Calculated properties

vdW-DF2 run on rhombohedral Li3CuCl4 (space group R3m) finished: directional harmonic mean hole mass ⟨1/mh*⟩⁻¹ = 2.283 m_0